First-principles data

## NiIn4 (space group Im-3m)
PBEsol+SOC results
remark: doubtful
average DOS within approximately ±0.2 eV of the Fermi level: 0.563 states/eV per atom

## AlCuTi2 (space group P2_1/m)
AM05 results
average DOS within approximately ±0.2 eV of the Fermi level: 0.755 states/eV per atom

## Al5Rh2Ti (space group Cm)
DFT (LDA) results
average DOS within approximately ±0.2 eV of the Fermi level: 0.533 states/eV per atom

## AlAsC2Mn4 (space group P-6m2), ferromagnetically ordered
rVV10 results
average DOS within approximately ±0.2 eV of the Fermi level: 0.648 states/eV per atom
spin polarisation of the electronic states near the Fermi level: -17.07 %
largest on-site spin moment: 1.833 Bohr magnetons

## SSe5Sn2V (space group P3m1)
r2SCAN+D3(BJ) results
average DOS within approximately ±0.2 eV of the Fermi level: 0.291 states/eV per atom
spin polarisation of the electronic states near the Fermi level: 75.79 %
largest on-site spin moment: 1.522 Bohr magnetons

## Rh4Y3Zr (space group P4/mmm), -1% isotropic strain within the (001) plane
MS-B86bl results
remark: doubtful: the k-mesh, or the interpolation on it, may be too coarse
average DOS within approximately ±0.2 eV of the Fermi level: 0.468 states/eV per atom

## VO (space group P4/nmm)
r2SCAN+rVV10 results
average DOS within approximately ±0.2 eV of the Fermi level: 0.678 states/eV per atom
mean Fermi speed: 3.777 10⁵ m/s

## MoPt3Si5 (space group P3m1)
r2SCAN+rVV10 results
average DOS within approximately ±0.2 eV of the Fermi level: 0.441 states/eV per atom

## Ag7Cu2 (space group P-31m), at 3 gigapascals
DFT (r2SCAN) results
average DOS within approximately ±0.2 eV of the Fermi level: 0.227 states/eV per atom

## TaSi3C4 (space group Amm2)
GFN1-xTB (tight binding) results
average DOS within approximately ±0.2 eV of the Fermi level: 0.505 states/eV per atom
Voigt–Reuss–Hill shear modulus: 85.13 GPa
Hill Young's modulus EH: 220.6 GPa
Voigt-Reuss-Hill Poisson ratio ν_VRH: 0.295
longitudinal wave speed cL in a polycrystal: 7.332 km/s
polycrystalline transverse sound velocity: 3.951 km/s

## GeSiTi (space group Amm2), -0.75% isotropic strain within the (010) plane
DFT (r2SCAN) results
average DOS within approximately ±0.2 eV of the Fermi level: 0.247 states/eV per atom
strain-induced change in total energy: 1.379 meV per atom
average of the two in-plane principal stresses (tension taken as positive): -1.922 GPa

## C4CrHfZr2 (space group C2/m), using the HfTi2CrC4 cell parameters
hybrid DFT (HSE06) results
average DOS within approximately ±0.2 eV of the Fermi level: 0.139 states/eV per atom
spin polarisation of the electronic states near the Fermi level: 22.95 %
largest on-site spin moment: 2.039 Bohr magnetons

## Cu3Ti2 (space group P4/nmm), +2.4% isotropic strain within the (001) plane
hybrid DFT (HSE06) results
average DOS within approximately ±0.2 eV of the Fermi level: 0.300 states/eV per atom
spin polarisation of the electronic states near the Fermi level: -3.16 %
largest on-site spin moment: 0.447 Bohr magnetons
strain-induced change in total energy: 10.60 meV per atom
average of the two in-plane principal stresses (tension taken as positive): 5.035 GPa

## Co2IrW (space group Cmcm), -0.8% isotropic strain within the (010) plane
DFT (PBEsol) results
average DOS within approximately ±0.2 eV of the Fermi level: 0.787 states/eV per atom
spin polarisation of the electronic states near the Fermi level: 1.19 %
largest on-site spin moment: 0.261 Bohr magnetons
strain-induced change in total energy: 3.347 meV per atom
average of the two in-plane principal stresses (tension taken as positive): -5.404 GPa

## Cu4Si (space group I4/m)
DFT (LDA) results
average DOS within approximately ±0.2 eV of the Fermi level: 0.253 states/eV per atom

## MoNi3Co2 (space group P-6m2)
PBEsol+SOC results
average DOS within approximately ±0.2 eV of the Fermi level: 1.128 states/eV per atom
largest on-site spin moment: 1.659 Bohr magnetons
magnitude of the largest atomic orbital magnetic moment: 0.075 Bohr magnetons

## Al5NbRh4 (space group P4/mmm)
DFT (LDA) results
average DOS within approximately ±0.2 eV of the Fermi level: 0.312 states/eV per atom

## CCdHfZr (space group Amm2)
vdW-DF-cx results
average DOS within approximately ±0.2 eV of the Fermi level: 0.370 states/eV per atom

## Co2NiSi4Ti (space group Pm)
WC results
average DOS within approximately ±0.2 eV of the Fermi level: 0.494 states/eV per atom

## Nb5WCo4 (space group P4/mmm), +0.75% uniaxial strain along [001]
DFT (PBEsol) results
average DOS within approximately ±0.2 eV of the Fermi level: 1.143 states/eV per atom
strain-induced change in total energy: 0.674 meV per atom
axial stress under uniaxial loading (tensile positive): 1.847 GPa

## AuCu5P (space group P4/mmm)
DFT (LDA) results
average DOS within approximately ±0.2 eV of the Fermi level: 0.366 states/eV per atom

## CoMn3V2 (space group R-3m)
DFT (LDA) results
average DOS within approximately ±0.2 eV of the Fermi level: 1.165 states/eV per atom

## delta′-dititanium nitride, (110) biaxial strain, ε∥ = +2.25%, ε⊥ = 0
DFT (r2SCAN) results
average DOS within approximately ±0.2 eV of the Fermi level: 0.425 states/eV per atom
strain-induced change in total energy: 15.23 meV per atom
average of the two in-plane principal stresses (tension taken as positive): 8.526 GPa

## Bi2Hf6Sn (space group P-62m), uniaxial strain ε = +3% along [0001]
HISS results
average DOS within approximately ±0.2 eV of the Fermi level: 0.291 states/eV per atom

## ReTa2 (space group I4/mmm), using the Ta2Cr cell parameters
MS-PBEl results
average DOS within approximately ±0.2 eV of the Fermi level: 0.327 states/eV per atom
mean Fermi speed: 8.451 10⁵ m/s

## AlNbRu2 (space group P4/mmm)
DFT (LDA) results
average DOS within approximately ±0.2 eV of the Fermi level: 0.320 states/eV per atom
mean Fermi speed: 4.450 10⁵ m/s

## Se5TeTi2Zr (space group P3m1), (0001) biaxial strain, ε∥ = +3%, ε⊥ = 0
rev-vdW-DF2 results
remark: doubtful: the average over energy may be far from the value at the Fermi level itself, and can even change the other way
average DOS within approximately ±0.2 eV of the Fermi level: 0.292 states/eV per atom

## AlC2Hf4Se (space group P-6m2)
GAM results
average DOS within approximately ±0.2 eV of the Fermi level: 0.176 states/eV per atom

## Y3C (space group R-3m)
DFT (r2SCAN) results
average DOS within approximately ±0.2 eV of the Fermi level: 1.112 states/eV per atom
mean Fermi speed: 1.769 10⁵ m/s

## AgHfTi (space group P4/nmm)
DFT (r2SCAN) results
average DOS within approximately ±0.2 eV of the Fermi level: 0.963 states/eV per atom
relative energy vs. the I4mm polymorph: 84.41 meV per atom

## MnB2 (manganese diboride) (space group P6/mmm), using the NbB2 cell parameters
TPSS results
average DOS within approximately ±0.2 eV of the Fermi level: 0.445 states/eV per atom
mean Fermi speed: 2.846 10⁵ m/s
spin polarisation of the electronic states near the Fermi level: 59.28 %
largest on-site spin moment: 3.049 Bohr magnetons
experiment: unstrained MnB2 (P6/mmm): ordered moment 2.6 μB (for Mn, 77 K)

## Cd3In4 (space group R-3m), at 3 gigapascals
optB88-vdW results
remark: doubtful
average DOS within approximately ±0.2 eV of the Fermi level: 0.413 states/eV per atom